First-principles data

At the transition-state theory on r2SCAN+rVV10 level, the reaction Co(C5H5)(CO)* + H2 → CoH(C5H5)(CO)* + H* (with that H on an atom that held the fragment) on amorphous Si3N4 with 4.3 NH2 and 4.3 NH per nm², carrying the product of CoCp(CO)2 → Co(C5H5)(CO)* + CO (1.16 nm² cell, gas at 10 Pa) (remark: not checked against measurements; a spin crossing wasn't calculated; from a constrained structure, not a true saddle; its edge-sharing tetrahedra may be unusually reactive; its electronic state is in doubt; one patch of a glass that a learned potential made; other bonds change too; the path runs on past a lower product; the precursor's own reaction is doubtful; the product can fall back, so it assumes a further step that takes 1 s; the slab has a lower form; with estimated vibrations) shows a log10 of the net rate per site in s⁻¹ at 150 °C, ignoring competing reactions of -12.2, a log10 of the net rate per site in s⁻¹ at 250 °C, ignoring competing reactions of -11.9, a log10 of the net rate per site in s⁻¹ at 350 °C, ignoring competing reactions of -11.7 and a log10 of the net rate per site in s⁻¹ at 450 °C, ignoring competing reactions of -11.6.
At the transition-state theory on r2SCAN+rVV10 level, MoCl5 adsorbed on a full inhibitor layer of (dimethylamino)dimethyl(3,3,3-trifluoropropyl)silane (bound by SiMe2(C2H4CF3)(NMe2) → SiC6H13NF3* + CH3*; 1.3 per nm²) on clean tungsten (110) surface (1.48 nm² cell, gas at 10 Pa) (remark: not checked against measurements; the inhibitors move aside, over an unknown barrier; with estimated vibrations) shows a log10 of the equilibrium fractional coverage of the molecular (non-dissociated) precursor state at 400 °C, ignoring its reactions of 0.0.
At the transition-state theory on r2SCAN+rVV10 level, H2 adsorbed on Si(100)-(2×1), with one H on each dimer atom, carrying the product of Si-H* + MoCp2H2 → Si-MoH2(C5H5)* + CpH (1.18 nm² cell, gas at 10 Pa) (remark: not checked against measurements; the precursor's own reaction is doubtful) shows a log10 of the equilibrium fractional coverage of the molecular (non-dissociated) precursor state at 250 °C, ignoring its reactions of -6.6.
At the transition-state theory on optB88-vdW//r2SCAN+rVV10 level, the reaction ZrCp(NMe2)3 → Zr(C5H5)(NMe2)2* + NMe2* (ZrCp(NMe2)3 = (cyclopentadienyl)tris(dimethylamido)zirconium) at a full inhibitor layer of butanethiol (bound by BuSH → C4H9S* + ½ H2; 5.6 per nm²), less one molecule per cell, on bare TiN(100) (1.78 nm² cell, gas at 10 Pa) (remark: not checked against measurements; from a constrained structure, not a true saddle; its electronic state is in doubt; the final products' energy is unknown; the inhibitors move aside, over an unknown barrier; the reference layer relaxed to a lower form; with estimated vibrations) shows a log10 of the net rate per site in s⁻¹ at 150 °C, ignoring competing reactions of -64.6, a log10 of the net rate per site in s⁻¹ at 250 °C, ignoring competing reactions of -53.6 and a log10 of the net rate per site in s⁻¹ at 350 °C, ignoring competing reactions of -46.1.
According to transition-state theory on r2SCAN+rVV10, H2O adsorbed on a full inhibitor layer of pivalic acid (bound by tBuCOOH + OH* → C5H9O2* + H2O; 3.3 per nm²) on amorphous HfO<sub>2</sub> surface with an OH density of 6.7 nm⁻² (1.19 nm² cell, gas at 10 Pa) (remark: this method missed its lab check on layers' densities and losses; includes a rearrangement of the surface; one patch of a glass that a learned potential made) has a log10 of the equilibrium fractional coverage of the molecular (non-dissociated) precursor state at 250 °C, ignoring its reactions of -3.5.
According to r2SCAN+rVV10, the reaction Ru(tmm)(CO)3 → C7H5O3Ru* + H* (by C-H scission; Ru(tmm)(CO)3 = tricarbonyl(trimethylenemethane)ruthenium) at a full inhibitor layer of 1,3-diisopropylimidazol-2-ylidene (bound by IiPr → C9H15N2* + ½ H2; 1.9 per nm²) on clean ruthenium (0001) surface (1.57 nm² cell) (remark: the inhibitors move aside, over an unknown barrier) has a transition-state Bader charge of the reacting C atom of -0.35 e and a transition-state Bader charge of the reacting H atom of -0.04 e.
According to transition-state theory on r2SCAN+rVV10, the reaction Ru(cymene)(chd) → Ru(cymene)* + chd (Ru(cymene)(chd) = (1,3-cyclohexadiene)(p-cymene)ruthenium) on OH-terminated wz-CoO(0001), 5.7 bridge-bonded OH per nm², a model for cobalt's native oxide (1.40 nm² cell, gas at 10 Pa) (remark: this method missed its lab check on sticking probabilities; a higher saddle may lie on the way; a lower path may exist; the saddle covers only part of the step; with estimated vibrations) has a log10 of the net rate per site in s⁻¹ at 150 °C, ignoring competing reactions of -8.9, a log10 of the net rate per site in s⁻¹ at 250 °C, ignoring competing reactions of -7.3, a log10 of the net rate per site in s⁻¹ at 350 °C, ignoring competing reactions of -6.3 and a log10 of the net rate per site in s⁻¹ at 450 °C, ignoring competing reactions of -5.5.
According to transition-state theory on r2SCAN+rVV10, the reaction Ru(chd)(CO)3 → Ru(CO)3* + chd* (Ru(chd)(CO)3 = tricarbonyl(1,3-cyclohexadiene)ruthenium) at a full inhibitor layer of acetylacetone (enol) (bound by Hacac → C5H7O2* + ½ H2; 2.7 per nm²) on clean copper (111) surface (1.48 nm² cell, gas at 10 Pa) (remark: not checked against measurements; from a constrained structure, not a true saddle; the inhibitors move aside, over an unknown barrier; with estimated vibrations) has an Arrhenius activation energy E<sub>a</sub> with the adsorbed state as initial state, T = 250 °C of 0.46 eV, a log10 of the attempt frequency for reaction from the adsorbed state in s⁻¹ at 250 °C of 14.1, a decadic logarithm of the rate coefficient in s⁻¹ for reaction out of the adsorbed state at 250 °C of 9.6, a log10 of the back-reaction rate constant in s⁻¹ at 250 °C of 4.3 and a log10 of the forward rate per site in s⁻¹ at 250 °C, ignoring the reverse reaction of -2.0.
According to transition-state theory on rev-vdW-DF2//r2SCAN+rVV10, the reaction O-H* + Ni(dmap)2 → O-Ni(dmap)* + Hdmap (Ni(dmap)2 = bis(1-dimethylamino-2-propoxo)nickel) at a full inhibitor layer of (dimethylamino)trimethylsilane (bound by SiMe3(NMe2) + H* → SiC3H9* + C2H7N; 2.8 per nm²) on amorphous SiO<sub>2</sub> surface with an OH density of 4.1 nm⁻² (1.45 nm² cell, gas at 10 Pa) (remark: not checked against measurements; crowded by its periodic images; from a constrained structure, not a true saddle; its electronic state is in doubt; one patch of a glass that a learned potential made; the final products' energy is unknown; the slab has a lower form; with estimated vibrations) has a log10 of the net rate per site in s⁻¹ at 150 °C, ignoring competing reactions of -41.4, a log10 of the net rate per site in s⁻¹ at 250 °C, ignoring competing reactions of -34.4 and a log10 of the net rate per site in s⁻¹ at 350 °C, ignoring competing reactions of -29.6.
At the transition-state theory on optB88-vdW//r2SCAN+rVV10 level, the reaction MoCl5 → MoCl4* + Cl* at a full inhibitor layer of pyridine (bound by pyridine → C5H4N* + ½ H2; 4.2 per nm²), less one molecule per cell, on clean platinum (111) surface (1.67 nm² cell, gas at 10 Pa) (remark: not checked against measurements; an unconfirmed saddle; its electronic state is in doubt; the inhibitors move aside, over an unknown barrier; with estimated vibrations) shows a log10 of the back-reaction rate constant in s⁻¹ at 400 °C of 11.6.
According to rev-vdW-DF2//r2SCAN+rVV10, the reaction Al(iBu)3 → C12H26Al* + H* (by C-H scission; Al(iBu)3 = triisobutylaluminium) at a full inhibitor layer of butanethiol (bound by BuSH → C4H9S* + ½ H2; 5.9 per nm²) on clean molybdenum (110) surface (1.54 nm² cell) (remark: not checked against measurements; from a constrained structure, not a true saddle; the inhibitors move aside, over an unknown barrier) has a transition-state energy relative to the separated reactants of 3.05 eV, an activation barrier relative to the adsorbed state of 3.68 eV and an E<sub>TS</sub>(inhibited) − E<sub>TS</sub>(uninhibited), each at its best site of 5.18 eV.
According to HSE06-D3(BJ)//r2SCAN+rVV10, the reaction MoCl5 → MoCl4* + Cl* at a full inhibitor layer of benzoic acid (bound by PhCOOH + OH* → C7H5O2* + H2O; 4.5 per nm²), less one molecule per cell, on amorphous Al<sub>2</sub>O<sub>3</sub> surface with an OH density of 7.2 nm⁻² (1.11 nm² cell) (remark: not checked against measurements; a product has no bond to the surface, and might desorb; a surface atom is drawn up, over an unknown barrier; one patch of a glass that a learned potential made; the slab has a lower form) has a ΔE, separated reactants → adsorbed products of -1.20 eV.
At the RPBE//r2SCAN+rVV10 level, dimethylbis(methylcyclopentadienyl)hafnium adsorbed on clean TiSi<sub>2</sub>(001) with the C54 structure (1.57 nm² cell) (remark: not checked against measurements; includes a rearrangement of the surface; the slab has a lower form) shows an E<sub>ads</sub> of the molecule (negative = bound) of 0.17 eV.
According to transition-state theory on optB88-vdW//r2SCAN+rVV10, tetrakis(dimethylamido)hafnium adsorbed on a full inhibitor layer of (dimethylamino)trimethylsilane (bound by SiMe3(NMe2) + H* → SiC3H9* + C2H7N; 3.3 per nm²) on Si<sub>0.5</sub>Ge<sub>0.5</sub>(100) whose mixed Si-Ge dimers bear OH on Si and H on Ge, on alternating sides of the row (1.22 nm² cell, gas at 10 Pa) (remark: not checked against measurements; one random arrangement of the alloy; with estimated vibrations) has a log10 of the equilibrium fractional coverage of the molecular (non-dissociated) precursor state at 250 °C, ignoring its reactions of -8.2.